Crystal & Symmetry & System & Functional & Remark & Result \\
\hline
wurtzite InN & P63mc & O on N's site, charge +1, no free-carrier scattering, 1e20 defects/cm³ & HSE06 (partly with r²SCAN force constants) + T-matrix and Boltzmann transport & the same calculation in r2SCAN missed its lab check on dopants that give free carriers & mean phonon-defect scattering rate from the mass change alone (0.5 THz) 5.3e-06 ns⁻¹; mean phonon-defect scattering rate from the mass change alone (1 THz) 8.2e-05 ns⁻¹; mean phonon-defect scattering rate from the mass change alone (1.5 THz) 0.00040 ns⁻¹; mean phonon-defect scattering rate from the mass change alone (2 THz) 0.0013 ns⁻¹; mean phonon-defect scattering rate from the mass change alone (3 THz) 0.0099 ns⁻¹; mean phonon-defect scattering rate from the mass change alone (4 THz) 0.0071 ns⁻¹ \\
interstitial O$_2$ molecule in 1:1:4 amorphous In-Ga-Zn oxide (ratio In:Ga:Zn) & - & at a site beside a void where it rests at charge 0 as a triplet O2 molecule, with O bonded to Zn at 2.44 Å, and O bonded to no metal & r2SCAN & a learned potential made the glass; not checked against measurements, and a related check on crystals missed; one site in one model & transition level below conduction band (0/-2) 0.40 eV; transition level below conduction band (0/-1) 0.72 eV; transition level below conduction band (-1/-2) 0.09 eV \\
MnCl$_2$(10$\bar{1}$4) surface & - & reaction Mn(CO)* + 2 Cl* → Mn vacancy + MnCl2(CO)(g) at a top Mn atom (originally bonded to 5 Cl), 1.58 nm² cell & RPBE//r²SCAN+rVV10 & not checked against measurements & desorption energy of the etch product 0.94 eV \\
Ti(N(CH3)2)2 adsorbed on Si-terminated C49-TiSi2(021) (axes a < c < b) & - & - & optB88-vdW//rev-vdW-DF2 & the same calculation in rev-vdW-DF2 missed its lab check & formation energy (against Ti(s), CH4(g), NH3(g) and H2(g)) 0.77 eV \\
hydrolysis of Si(NHSiH$_3$)$_2$(OH)-OSiH$_3$ (a SiON cluster model) at the Si-O bond by liquid water & - & 3 further explicit waters, in pure water, associative path & PBE0-D3(BJ)/SMD//B3LYP-D4 & this method missed its lab check & Gibbs energy barrier at 25 °C (largest rise from the reactants or any minimum reached first) 81.9 kJ/mol; log10 of the Eyring rate per bond in s⁻¹ (25 °C, in pure water) -1.6 \\
substitutional N at the O site in a-InGaZnO with In:Ga:Zn = 2:3:1 & - & at an O site originally bonded to Ga at 1.81 Å, Ga at 1.87 Å, In at 2.25 Å & r2SCAN & a learned potential made the glass; not checked against measurements, and a related check on crystals missed; the RPA puts such levels lower in energy; one site in one model & transition level below conduction band (+1/-1) 1.01 eV \\
gaseous Ti(allyl)Cl3⁻ & - & doublet, anion of: (allyl)trichlorotitanium & ωB97X-D3(BJ) & - & lowest Hirshfeld spin population on one Cl atom 0.02; highest Hirshfeld spin population on one Cl atom 0.04 \\
reaction 22/5 Al3Sc(s) + ScCp2Cl(g) → 33/10 Al4C3(s) + 0.03333 Sc2C3(s) + 1/3 ScCl3(s) + 5 ScH2(s) & - & - & optB88-vdW//rev-vdW-DF2 & this method missed its lab check, putting depositions too far uphill & electronic reaction energy -8.66 eV; reaction free energy with each gas at 1 bar (200 °C) -7.99 eV; reaction free energy with each gas at 1 bar (300 °C) -7.61 eV; reaction free energy with each gas at 1 bar (400 °C) -7.24 eV \\
reaction GaO(OH)(g) + e⁻ → Ga(OH)⁺(g) + O⁻(g) + e⁻ & - & - & r²SCAN-D4//ωB97X-D3(BJ) & not checked against measurements & thermochemical threshold energy at 0 K 11.39 eV \\
rhombohedral IGZO & R3m & $\mathrm{Fe_{In}}$, ordered model, charge +2, 3 unpaired electrons, no free-carrier scattering, 1e20 defects/cm³, averaged over directions & HSE06 (partly with r²SCAN force constants) + T-matrix and Boltzmann transport & the same calculation in r2SCAN missed its lab check on dopants that give free carriers; the defect's scattering is probably a little low; leaves out scattering by the defect's spin or reorientation; the change in the bonds probably reaches beyond the atoms calculated; the real, disordered material conducts heat much less well & lattice thermal conductivity at 300 K (free paths limited by boundaries to 20 nm) 4.99 W/(m K); lattice thermal conductivity at 300 K (free paths limited by boundaries to 100 nm) 8.46 W/(m K); lattice thermal conductivity at 300 K (free paths limited by boundaries to 1000 nm) 14.3 W/(m K) \\
θ-aluminium oxide & C2/m & $\mathrm{F_{O}}$, charge 0, spin 1/2, on the O site with 3 Al at a mean 1.79 Å, about Cs symmetry & r²SCAN on HSE06 geometries & this charge is never the stable one & net spin on all the Al atoms 0.61 electrons; net spin on all the F atoms 0.11 electrons; net spin on all the O atoms 0.28 electrons \\
Th at the Ir/TaN coincidence phase boundary, (111) plane of Ir against the Ta-terminated (0001) plane of WC-type TaN & - & one solute atom per 1.02 nm², matched at 16:13 surface cells, rotated by 13.9°, TaN strained by 2.7% and 2.7% & PBEsol & not checked against measurements; an idealized interface, with no sites tried inside the TaN & segregation energy from a substitutional site in bulk Ir (negative if bound) (most stable site) -0.68 eV \\